DFT results

Within GGA-PBEsol, Au$_3$Ag$_2$Sn in #12 (+2.4% biaxial strain parallel to (001), zero out-of-plane strain) is found to have an electronic density of states near the Fermi level (within about 0.2 eV) of 0.262 states/eV per atom and an average in-plane stress (σ$_{xx}$ + σ$_{yy}$)/2 (tensile > 0) of 5.855 GPa.
TiMo$_2$NiSi$_4$ in #6 was studied in r2SCAN+rVV10, where its electronic density of states near the Fermi level (within about 0.2 eV) equals 0.453 states/eV per atom.
Sb$_2$RuFeO$_6$ in #146 was studied in GGA-PBE, where its electronic density of states near the Fermi level (within about 0.2 eV) equals 0.710 states/eV per atom and its highest spin magnetic moment among all atomic sites equals 3.658 μ_B.
Within r²SCAN, Ba2PbSnO6 in P4/mmm (-1% uniaxial strain along [110]) (remark: doubtful: the average over energy may be far from the value at the Fermi level itself, and can even change the other way) is found to have an electronic density of states near the Fermi level (within about 0.2 eV) of 0.185 states/eV per atom.
TiSSe in P3m1 was studied in GGA-PBE, where its electronic density of states near the Fermi level (within about 0.2 eV) equals 0.248 states/eV per atom and its average v$_F$ equals 3.665 10⁵ m/s.
Within LAK, CuSnO$_2$ in #99 (remark: doubtful) is found to have an electronic density of states near the Fermi level (within about 0.2 eV) of 0.276 states/eV per atom.
RuMoCN in #186 was studied in revTPSS, where its electronic density of states near the Fermi level (within about 0.2 eV) equals 0.747 states/eV per atom.
ZrTe$_2$ in #164 ((0001) in-plane biaxial strain of +1.5%) was studied in LDA, where its electronic density of states near the Fermi level (within about 0.2 eV) equals 0.323 states/eV per atom, its average v$_F$ equals 5.147 10⁵ m/s, its strain energy E$_s$ equals 3.572 meV/atom and its average in-plane stress (σ$_{xx}$ + σ$_{yy}$)/2 (tensile > 0) equals 1.335 GPa.